{"formula": "clean Cu(111)", "case": "surface Cu atom (bonded to 9 Cu, and to Cu of the adsorbate; level with the adsorbate-free surface's top heavy atom; one of 3 alike) beside the adsorbed product of the step Cu(acac)2 → Cu(acac)* + acac*, surface coverage 1.14 nm⁻²", "xc": "PBEsol ΔSCF on r²SCAN+rVV10 geometries", "remark": "its lab check passed, but had no case like this; the product may have lower forms", "Cu 2p3/2 binding energy (referenced to the Fermi level, calibrated to one measured line) [eV]": 932.62, "E_B(Cu 2p3/2) − E_B(substrate Cu 2p3/2) [eV]": -0.20}